First-principles data

Compound; Space group; Method; Atomic volume [A^3/atom]
C14H14Cl2Sn; C2/c; r2SCAN+rVV10; 10.7
Zr3NbN4; R-3m; DFT (r2SCAN); 11.7
K3Sc2InO6; C2/m; DFT (r2SCAN); 13.9
MgZrPdAu; F-43m; DFT (r2SCAN); 18.0
LaPtSn3; Cmmm; DFT (r2SCAN); 26.0
FeCr2IrO8; Cmmm; r2SCAN+U; 10.0
Ca6Al2N; I4/mmm; DFT (r2SCAN); 27.4
KPb2UBr8; P2/m; r2SCAN+U; 38.3
Ra2CuSi2O7; P-42_1m; r2SCAN+U; 16.0
Na5UTe5; C2/m; r2SCAN+rVV10; 34.1
Na2Ag2ThTe4; C2/m; r2SCAN+rVV10; 29.4
Ba4PNI2; P2/m; r2SCAN+rVV10; 35.7
Cs2RbHoCl6; P2_1/c; r2SCAN+rVV10; 35.1
RhPt3Zn4; P4/mmm; DFT (r2SCAN); 13.8
YCo4Ge; Cmmm; DFT (r2SCAN); 14.5
LaRhPdIn2; P4/nmm; DFT (r2SCAN); 22.5
CsRb2CrH6; Fm-3m; DFT (r2SCAN); 18.5
BaPdAg2In; Imm2; DFT (r2SCAN); 24.6
AgZrCl6; C2/m; r2SCAN+rVV10; 25.4
Rb3Y2InS6; C2/m; r2SCAN+rVV10; 26.4
V2Mo6Al; C2/m; DFT (r2SCAN); 15.0
RhInSn2; Cmcm; DFT (r2SCAN); 21.5
TaNb12Rh3; Pmmm; DFT (r2SCAN); 17.4
KBa2ReO6; P21/c; DFT (r2SCAN); 16.3